Simulation summary

crystal & case & method & remark & ΔE$_{tot}$ w.r.t. AbA BcB stacking [meV per unit cell] & vertical distance between the nearest atomic planes of adjacent layers [Å] \\
\hline
AbA AbA-stacked WSSe bilayer with the lower layer ordered S-W-Se and the upper layer Se-W-S, from the bottom & anion sites in capitals, lowest plane first, at a biaxial strain of -2% & DFT (LDA) & not checked against measurements & 55.63 & 3.827 \\